Calculated properties

In_n (n = 4) on O-precovered W(110) (½ ML O in threefold hollows, 2×1 periodicity), lowest heaped or upright form by r²SCAN+rVV10 (remark: the heaped form may be barely stable, or a saddle) => shortest intracluster In–In distance 3.12 Å, closest contact with a surface O atom 2.42 Å, Q<sub>Bader</sub> of the cluster 1.25 e, cluster-projected net spin moment, Hirshfeld scheme 0.0 μB, adhesion energy of the cluster to the support, without cluster relaxation energy (positive = attractive) 6.13 eV
LaCl3(10-10), reaction La* + 3 Cl* + dmpe(g) → La vacancy + LaCl3(dmpe)(g) (dmpe = 1,2-bis(dimethylphosphino)ethane) at a top La atom (originally bonded to 8 Cl), 1.96 nm² cell by rev-vdW-DF2//r²SCAN+rVV10 (remark: not checked against measurements) => energy of the overall reaction per atom removed 2.69 eV
diamond-cubic Ge, Ru<sub>Ge</sub>, at the measured lattice, charge -1, spin 1/2, about C3v symmetry, nucleus: Ge with 1 Ru at 2.37 Å and 3 Ge at 2.45 Å, 2.37 Å from the atom with the most spin by hybrid DFT (HSE06) (remark: sensitive to the k-mesh; rough, as it's sensitive to the k-mesh; the isotropic part lacks core polarization) => ⁷³Ge principal hyperfine coupling constant of smallest magnitude -43.4 MHz, ⁷³Ge principal hyperfine coupling constant of intermediate magnitude -43.4 MHz, ⁷³Ge A-tensor eigenvalue of largest magnitude -49.7 MHz
gaseous TeCl(NCO), name: chloro(isocyanato)tellurium by G0W0@ωB97X-D3(BJ)//ωB97X-D3(BJ) (remark: not checked against measurements) => binding energy of the occupied level numbered 8 from the HOMO, degenerate sets counted once 17.7 eV, binding energy of the occupied level numbered 9 from the HOMO, degenerate sets counted once 21.2 eV, binding energy of the occupied level numbered 10 from the HOMO, degenerate sets counted once 25.8 eV, binding energy of the occupied level numbered 11 from the HOMO, degenerate sets counted once 29.2 eV, binding energy of the occupied level numbered 12 from the HOMO, degenerate sets counted once 34.2 eV